Simulation summary

When Ru3CuCo3 (space group R3m) is calculated with PBEsol, the unit-cell parameter a is 2.579 angstrom, the cell length c is 43.51 angstrom, the crystallographic density D<sub>x</sub> is 10.80 g/cc and the mean nearest-neighbor separation is 2.506 angstrom.

We ran r²SCAN+rVV10 on V<sub>2</sub>MoSe<sub>6</sub> (space group P-6m2, No. 187) and found that its unit-cell parameter a is 3.326 angstrom, its cell length c is 19.98 angstrom, its crystallographic density D<sub>x</sub> is 5.828 g/cc, its mean nearest-neighbor separation is 2.506 angstrom, its shortest Se–neighbor distance in the first coordination shell is 2.491 angstrom and its d<sub>max</sub> from Se to its first coordination shell is 2.534 angstrom.